DFT results

Q: What does hybrid DFT (HSE06) give for AuI3Tl in C2/m, #12?
A: The calculated bandgap energy is 1.0 eV.

Task: estimate the r²SCAN shifted to the HSE06 gap result for B8Ge2H2K4O19 in C2/c, #15.
Answer: refractive index n (λ → ∞) 1.57, optical dielectric constant 2.45, refractive index at a wavelength of 589 nm 1.58, double refraction at long wavelengths 0.038, birefringence (λ = 589 nm) 0.039 and Vd 77